DFT results

Calculations on Cu₂AsO₄ (I-42m, tetragonal) with DFT (r2SCAN) yield a calculated density of 5.08 g/cm3, a formation energy with respect to competing phases of 41 meV atom⁻¹, a cohesive energy E_c of 4.11 eV atom⁻¹ and a total DOS at the Fermi energy of 0.25 per eV per atom. Calculations on Y₆CoBi₂ (P-62m, hexagonal) with DFT (r2SCAN) yield a calculated density of 6.63 g/cm3, a cohesive energy E_c of 4.33 eV atom⁻¹ and a total DOS at the Fermi energy of 0.54 per eV per atom. With DFT (PBE), we obtain for potassium cuprate(III) (KCuO₂) (Cmcm, orthorhombic) a calculated density of 2.74 g/cm3, a formation energy with respect to competing phases of 56 meV atom⁻¹ and a cohesive energy E_c of 3.63 eV atom⁻¹. Calculations on cubic Laves phase YNi₂ with DFT (PBE) yield a calculated density of 7.38 g/cm3, a formation energy with respect to competing phases of 5 meV atom⁻¹, a cohesive energy E_c of 5.00 eV atom⁻¹ and a total DOS at the Fermi energy of 0.44 per eV per atom. Calculations on Ca2VReO6 (P21/c) with r2SCAN+U yield a calculated density of 6.04 g/cm3 and a formation energy with respect to competing phases of 0 meV atom⁻¹. Calculations on Na₄CuO₄ (C2/m, monoclinic) with DFT (r2SCAN) yield a calculated density of 3.13 g/cm3 and a cohesive energy E_c of 3.38 eV atom⁻¹. Calculations on FeAl₃Si₂ (I-42m, tetragonal) with DFT (r2SCAN) yield a calculated density of 3.73 g/cm3, a formation energy with respect to competing phases of 71 meV atom⁻¹ and a cohesive energy E_c of 4.22 eV atom⁻¹. With DFT (r2SCAN), we obtain for LuCo2InO6 (Pmc21) a calculated density of 8.46 g/cm3, a formation energy with respect to competing phases of 43 meV atom⁻¹ and a cohesive energy E_c of 5.37 eV atom⁻¹. Calculations on lanthanum rhodium oxide (LaRhO₃) (Pnma, orthorhombic) with r2SCAN+rVV10 yield a calculated density of 7.75 g/cm3, a formation energy with respect to competing phases of -76 meV atom⁻¹ and a cohesive energy E_c of 6.17 eV atom⁻¹. Measurements on it find a density of 7.866 g/cm³ (perovskite, from unit-cell volume). With DFT (r2SCAN), we obtain for LaIrC2 (P41) a calculated density of 9.68 g/cm3, a cohesive energy E_c of 6.99 eV atom⁻¹ and a total DOS at the Fermi energy of 0.15 per eV per atom. Calculations on Mg(SO3F)2·4H2O (C2/m) with r2SCAN+rVV10 yield a calculated density of 2.21 g/cm3, a formation energy with respect to competing phases of 54 meV atom⁻¹ and a cohesive energy E_c of 3.98 eV atom⁻¹. With DFT (PBE), we obtain for vanadium(II) oxide (VO) (Pm-3m, cubic) a calculated density of 5.55 g/cm3, a formation energy with respect to competing phases of -79 meV atom⁻¹, a cohesive energy E_c of 6.24 eV atom⁻¹ and a total DOS at the Fermi energy of 0.64 per eV per atom. Experimentally, VO (Fm-3m) has a cohesive energy of 1195 kJ/mol, or 6.193 eV per atom (heats of formation). Experimentally, VO (cubic, defect NaCl type, Fm-3m) has a density of 5.76 g/cm³. Calculations on Ba₄CoFe₃O₁₁ (I4mm, tetragonal) with DFT (r2SCAN) yield a calculated density of 6.32 g/cm3 and a cohesive energy E_c of 5.25 eV atom⁻¹. With DFT (r2SCAN), we obtain for Fe2P (P-62m) a calculated density of 7.21 g/cm3, a formation energy with respect to competing phases of 19 meV atom⁻¹, a cohesive energy E_c of 4.55 eV atom⁻¹ and a total DOS at the Fermi energy of 0.45 per eV per atom. In the lab, it shows a density of 6.8 g/cm³ (hexagonal, 298 K). With DFT (PBE), we obtain for BaU2Po6 (Immm) a calculated density of 9.08 g/cm3, a cohesive energy E_c of 3.76 eV atom⁻¹ and a total DOS at the Fermi energy of 0.74 per eV per atom. With r2SCAN+rVV10, we obtain for KInSnS₄ (P2₁/m, monoclinic) a calculated density of 3.61 g/cm3, a formation energy with respect to competing phases of -30 meV atom⁻¹ and a cohesive energy E_c of 3.68 eV atom⁻¹. As measured, KInSnS4 (trigonal) has a density of 3.4399 g/cm³ (X-ray density). Calculations on half-Heusler lanthanum platinum bismuthide with DFT (r2SCAN) yield a calculated density of 10.80 g/cm3, a formation energy with respect to competing phases of -72 meV atom⁻¹, a cohesive energy E_c of 5.13 eV atom⁻¹ and a total DOS at the Fermi energy of 0.006 per eV per atom. With DFT (r2SCAN), we obtain for LiAg3Bi2O6 (C2) a calculated density of 7.47 g/cm3, a formation energy with respect to competing phases of 17 meV atom⁻¹ and a cohesive energy E_c of 3.53 eV atom⁻¹. With rev-vdW-DF2, we obtain for Rb₇I₅ (R3m, rhombohedral) a calculated density of 2.61 g/cm3 and a formation energy with respect to competing phases of 113 meV atom⁻¹. Calculations on LiLaGeO₄ (I-4, tetragonal) with DFT (PBE) yield a calculated density of 5.04 g/cm3, a formation energy with respect to competing phases of 48 meV atom⁻¹ and a cohesive energy E_c of 5.58 eV atom⁻¹. Calculations on Mn₂O(PO₄) (C2/c, monoclinic) with r2SCAN+rVV10 yield a calculated density of 4.04 g/cm3 and a cohesive energy E_c of 5.38 eV atom⁻¹. With r2SCAN+rVV10, we obtain for zirconium tritelluride (ZrTe₃) (P2₁/m, monoclinic) a calculated density of 6.67 g/cm3, a formation energy with respect to competing phases of -16 meV atom⁻¹, a cohesive energy E_c of 4.20 eV atom⁻¹ and a total DOS at the Fermi energy of 0.30 per eV per atom. In the lab, ZrTe3 (P21/m) shows a density of 6970 kg/m³. Calculations on Lu₂TaO₄(AsO₄) (I-4m2, tetragonal) with DFT (r2SCAN) yield a calculated density of 7.57 g/cm3, a formation energy with respect to competing phases of 83 meV atom⁻¹ and a cohesive energy E_c of 6.44 eV atom⁻¹. With DFT (r2SCAN), we obtain for inverse spinel copper(II) gallate (Imma, orthorhombic) a calculated density of 6.20 g/cm3, a formation energy with respect to competing phases of 32 meV atom⁻¹ and a cohesive energy E_c of 4.67 eV atom⁻¹. Experiment gives CuGa2O4 (spinel, Fd-3m) a density of 6.17 g/cm³ (X-ray density). With r2SCAN+rVV10, we obtain for NaTiF5 (P-1) a calculated density of 2.85 g/cm3 and a cohesive energy E_c of 5.04 eV atom⁻¹. Calculations on Na₂CuFeO₄ (P4₂/m, tetragonal) with r2SCAN+U yield a calculated density of 3.62 g/cm3 and a formation energy with respect to competing phases of 141 meV atom⁻¹. Calculations on GdAl3 (P63/mmc) with DFT (r2SCAN) yield a calculated density of 4.97 g/cm3, a formation energy with respect to competing phases of -22 meV atom⁻¹, a cohesive energy E_c of 4.15 eV atom⁻¹ and a total DOS at the Fermi energy of 0.31 per eV per atom. When it is measured, the density is 4.979 g/cm³ (X-ray density). With r2SCAN+rVV10, we obtain for cubic perovskite NH₄MnCl₃ (P-43m, cubic) a calculated density of 2.40 g/cm3, a formation energy with respect to competing phases of -1 meV atom⁻¹ and a cohesive energy E_c of 3.42 eV atom⁻¹. As measured, NH4MnCl3 (cubic perovskite, Pm-3m) has a density of 2.335 g/cm³ (298 K, X-ray density). With DFT (r2SCAN), we obtain for Ba₂AgTeO₆ (I4/m, tetragonal) a calculated density of 6.82 g/cm3 and a cohesive energy E_c of 4.51 eV atom⁻¹. Calculations on HfVF₆ (Fm-3m, cubic) with DFT (PBE) yield a calculated density of 4.15 g/cm3, a formation energy with respect to competing phases of -21 meV atom⁻¹ and a cohesive energy E_c of 5.65 eV atom⁻¹. Calculations on Ti₂TaTe₆ (P-31m, trigonal) with r2SCAN+rVV10 yield a calculated density of 7.01 g/cm3, a formation energy with respect to competing phases of 12 meV atom⁻¹, a cohesive energy E_c of 4.37 eV atom⁻¹ and a total DOS at the Fermi energy of 0.53 per eV per atom. With r2SCAN+U, we obtain for MnFeO₃(OH) (Pmn2₁, orthorhombic) a calculated density of 4.80 g/cm3 and a formation energy with respect to competing phases of 15 meV atom⁻¹.